Simulation summary

When Ga-site B next to Ga-site Mn in GaN (charge 0, spin 2, about C1 symmetry, nucleus: Ga with 4 N at 1.93 to 1.99 Å, 3.12 Å from the atom with the most spin) is calculated with DD-PBE0 on HSE06 geometries (remark: the isotropic part lacks core polarization), the A$_{iso}$(⁶⁹Ga) is 12.8 MHz and the Ga-69 dipolar hyperfine constant A$_{dip}$ (A∥ = A$_{iso}$ + 2A_dip) is 1.07 MHz.